DFT results

r2SCAN+rVV10 predicts that a free-standing (101) film of 8 cation layers cut from polar orthorhombic (Pca21) HfO2 (polar axis c, with 1 × (OH⁻ added on the positive face and H⁺ added on the negative face) per 36 Å² cell) (remark: not checked against measurements; sensitive to the arrangement of H; the k-mesh can miss a band edge) has an IE (positive polar face) of 6.26 eV, an ionization energy of the negative polar surface of 6.06 eV, a χ (P⁺ surface) of 1.83 eV, a P− surface electron affinity of 1.64 eV and a theoretical band gap Eg (counting any surface states) of 4.4 eV.